First-principles data

We ran DFT-r2SCAN on Rh2PdSn2 (P4/mbm, no. 127) and found that its first-neighbor distance r(Rh–Sn) is 2.64 angstrom and its first-neighbor distance r(Pd–Sn) is 2.83 angstrom.

When Pd2Al5 (C2/c) is calculated with DFT-r2SCAN, the first-neighbor distance r(Pd–Al) is 2.52 angstrom.

We ran r²SCAN+rVV10 on C8H30N4O12P4 (P-1, no. 2) and found that its first-neighbor distance r(H–O) is 1.00 angstrom, its first-neighbor distance r(H–N) is 1.03 angstrom, its first-neighbor distance r(C–H) is 1.09 angstrom, its first-neighbor distance r(C–N) is 1.48 angstrom and its first-neighbor distance r(P–O) is 1.50 angstrom.

We ran DFT-r2SCAN on Ba9In3O2 (P-3m1, no. 164) and found that its first-neighbor distance r(Ba–O) is 2.65 angstrom and its first-neighbor distance r(Ba–In) is 3.92 angstrom.